chalcopyrite Ga0.5Al0.5P, (1 1 0) surface plane / DFT (r2SCAN) / surface energy σ 0.98 J/m²